Computed values

With HSE06-D3(BJ)//r2SCAN+rVV10, we obtain for the reaction In* + 3 F* + 2 SiI4(g) → In vacancy + InFI2(g) + 2 SiFI3(g) at a top In atom (originally bonded to 6 F) on InF3(01-12) (1.17 nm² cell) (remark: r2SCAN+rVV10 missed its lab check on which materials etch) an overall reaction energy per atom removed of 1.88 eV.